Simulation summary

At the DFT-r2SCAN level, the (001) surface plane of Y5Ga3 (space group No. 130) (top layer Ga, then 4 Y) shows a shift of the outer Ga atoms toward the vacuum, relative to the slab midplane of -0.48 Å.

According to r2SCAN+rVV10, the (110) surface plane of rock-salt yttrium monotelluride (space group No. 225) (top layer a half-occupied layer of YTe, then YTe) has a shift of the outer Y atoms toward the vacuum, relative to the slab midplane of -0.45 Å and a shift of the outer Te atoms toward the vacuum, relative to the slab midplane of 0.15 Å.